{"compound": "InGaZnO4", "space_group": "P2/m", "system": "S on O's site, Ga and Zn ordered in rows, charge 0, on the O site with 1 Ga at 1.94 Å and 3 In at 2.21 to 2.23 Å, atom: In with 5 O at 2.13 to 2.26 Å and 1 S at 2.46 Å, 2.5 Å from the defect", "method": "r²SCAN", "Bader charge of In (ground state) [e]": 1.86, "change in the Bader charge of In (from the perfect crystal) [e]": -0.08}
{"compound": "trimethylsilylated α-cristobalite SiO2(101) (2.4 OSiMe3/nm², 2.4 OH/nm²)", "system": "N atom (in N2O; bonded to N, and to C of the surface; accepting an H bond from O) of reacted N2O (turned into CH3N2O (with CH3 from the slab, on Si)), coverage = 0.61/nm2", "method": "r2SCAN on r2SCAN+rVV10 geometries", "remark": "one of several forms of this termination; other products may be lower", "Bader charge of N (ground state) [e]": -0.46}
{"compound": "clean (111) surface of copper", "system": "reaction HfCp(NMe2)3 → Hf(C5H5)(NMe2)2* + NMe2* (HfCp(NMe2)3 = (cyclopentadienyl)tris(dimethylamido)hafnium), slab cell with a surface area of 0.88 nm²", "method": "r2SCAN+rVV10", "remark": "not checked against measurements", "reaction energy (from the separated reactants to the adsorbed products) [eV]": -1.30}
{"compound": "the aqueous oxidation of the Ge-Ge bond of Ge(GeH3)(OH)2-GeH3 (a cluster model of germanium) by peracetic acid with HF", "system": "3 further explicit waters, etchant at 1 mol/L, its parts already together, multistep oxidation", "method": "ωB97M-V/SMD//B3LYP-D4", "remark": "this method missed its lab check; no saddle was found, so a constrained structure stands in for it", "electronic energy of the first transition state relative to the separated reactants (Ge-O forms) [kJ/mol]": 14.4}